MoGe₂ [P6₂22, #180], (0001) surface plane, 6.7 Å thick film by DFT-PBEsol → surface energy 1.74 J/m2
Li₂BeSiTe₄ [I4̄, #82], Al_Be, 1 out of 4 by DFT-HSE06 → calculated widest gap near the Fermi level 2.016 eV, calculated gap between filled and empty levels 0.000 eV
TiRhGe [P6₃/mmc, #194] by DFT-PBEsol → lowest optical phonon at the zone centre (negative if imaginary) 102.9 cm⁻¹
chalcopyrite CuGaTe₂ [I4̄2d, #122], Li_Ga, 1 out of 8 by DFT-HSE06 → calculated widest gap near the Fermi level 1.187 eV, calculated gap between filled and empty levels 0.000 eV; vs measured: CuGaTe2 (I-42d): band gap = 1.24 eV (300 K, p-type)
Sr2CaLaNi8 [R3m] by DFT-PBEsol → calculated band gap 0.00 eV
ordered GaTe₀.₅Se₀.₁₂₅S₀.₃₇₅ [Pm, #6], neutral Hᵢ, vs. pure elements, 32 atoms/cell by rVV10 → defect formation energy 1.01 eV
Ni₂CuAl₂ [R3m, #160], neutral Ni_Cu, vs. pure elements, 35 atoms/cell by SevenNet-0 (machine-learned potential) → defect formation energy -0.28 eV
FeSb₂ [Pnnm, #58], (010) surface plane, 9.7 Å thick film by MACE-MPA-0 (machine-learned potential) → surface energy 0.88 J/m2
Co₂HfSi₂ [I4/mmm, #139], Zr_Hf, 1 out of 5 by DFT-r2SCAN → substitution energy -0.29 eV
MnCoO₄ [C2/m, #12], 2D sheet, thickness of 2 layers by rVV10 (remark: doubtful) → work function 7.79 eV
Ir₂Al₈Ge [C2/m, #12] by r2SCAN+SOC (remark: doubtful: it includes the strain energy of another functional's geometry) → energy of formation -0.48 eV/atom
CrN [I4/mmm], Co substituting for Cr, 1 in 16 by DFT-r2SCAN → density of states within about 0.4 eV of the Fermi level 0.186 states/eV per atom, spin polarisation near the Fermi level 12.43 %, net spin moment of the cell 2.9 μB, largest spin moment on one atom 2.443 μB